Calculated properties

1. Al1 In1 S4 Zn1 (I-4, no. 82): DFT-PBEsol volume 22 Å³/atom
2. F6 Rb1 Ta1 (Fm-3m, no. 225): DFT-r2SCAN mean clamped-ion dielectric constant 1.656, static refractive index n(0) averaged over directions 1.287, refractive index difference ne − no 0.000